| crystal | space group | case | functional | remark | result |
|---|---|---|---|---|---|
| TaMoN | R3m | - | PBE | - | heat of formation -0.48 eV per atom |
| SnZrSe4 | I-4 | +3% biaxial strain in the (001) plane, other dimensions held | GLLB-SC | - | calculated minimum direct energy gap 2.186 eV |
| Ti2CN | P4/mmm | +1.6% uniaxial strain along [100] | PBE | without LO-TO splitting | highest Γ-point phonon frequency 596 cm^-1 |
| KLaTi2O6 | P4/mmm | - | PBEsol | - | configurational energy (Amm2 ordering taken as zero) 20.00 meV atom⁻¹ |